Calculated properties

α-cristobalite SiO2(101) (Si-H coverage 4.9 nm⁻²), reaction HfCp(NMe2)3 → Hf(C5H5)(NMe2)2* + NMe2* (opening one of the surface's Si-O bonds; HfCp(NMe2)3 = (cyclopentadienyl)tris(dimethylamido)hafnium), 1.63 nm² periodic slab model / r2SCAN+rVV10 / dTS(Hf–O) of the bond formed in the reaction 2.21 angstrom / dTS(N–Si) of the bond formed in the reaction 1.90 angstrom / Hf–N separation at the saddle point for the bond that breaks 2.34 angstrom / O–Si separation at the saddle point for the bond that breaks 2.57 angstrom / minimum possible magnitude of the transition state's imaginary frequency 132 1/cm
a-HfO2 with an OH site density of 6.7 sites/nm², reaction Hf(NEtMe)4 → Hf(NEtMe)3* + NEtMe* (Hf(NEtMe)4 = tetrakis(ethylmethylamido)hafnium), 1.19 nm² periodic slab model / r2SCAN+rVV10 (remark: one patch of a glass that a learned potential made) / dTS(Hf–O) of the bond formed in the reaction 2.34 angstrom / dTS(N–Hf) of the bond formed in the reaction 2.23 angstrom / Hf–N separation at the saddle point for the bond that breaks 2.99 angstrom / minimum possible magnitude of the transition state's imaginary frequency 46 1/cm
hydroxylated w-ZnO(0001) with 5.6 bridging OH nm⁻², reaction Hf(NEtMe)4 → Hf(NEtMe)3* + NEtMe* (with further changes of bonds; Hf(NEtMe)4 = tetrakis(ethylmethylamido)hafnium), 1.08 nm² periodic slab model / r2SCAN+rVV10 (remark: crowded by its periodic images; the polar slab has an unscreened field) / dTS(Hf–O) of the bond formed in the reaction 2.02 angstrom / dTS(N–Zn) of the bond formed in the reaction 2.02 angstrom / Hf–N separation at the saddle point for the bond that breaks 3.03 angstrom / minimum possible magnitude of the transition state's imaginary frequency 56 1/cm